Simulation summary

| Compound | Symmetry | Theory | Result | observed |
|---|---|---|---|---|
| Ca3Mn2AmO8 | P4mm, #99 | r2SCAN+U | D(EF) with spin-orbit interaction 0.14 per eV per atom | - |
| TiO2(B) | - | DFT-r2SCAN | shear modulus of elasticity 67.5 GPa; E-modulus 182 GPa; Poisson's ratio 0.35; ρ_calc 3.72 g/cc; bulk modulus 199 GPa; universal anisotropy 0.44 | density = 3.73 g/cm³ (TiO2(B), monoclinic); TiO2 (phase not stated): shear modulus = 113 GPa (polycrystal, 298 K), Young's modulus = 290 GPa (ceramic), Poisson's ratio = 0.28 (polycrystal, 298 K); TiO2 (rutile, P42/mnm): bulk modulus = 215.5 GPa (adiabatic, ultrasonic) |
| NiPd2Pt2 | R-3m | r2SCAN + SOC | magnetocrystalline anisotropy K 2.85 MJ/m³; magnetocrystalline energy 1.3 meV per magnetic atom; μ₀H_K 19 T; magnetic hardness parameter κ 4.94; theoretical (BH)_max 29 kJ/m³; magnetic polarization J (spin only) 0.38 T | - |
| Na3In3CrO8 | R-3m, #166 | r2SCAN+U | energy above the hull (EAH) 82 meV per atom; ρ_calc 5.20 g/cc | - |